Calculated properties

1. UTaB₄ [P6/mmm]: r2SCAN meta-GGA atomic volume 10.1 Å3/atom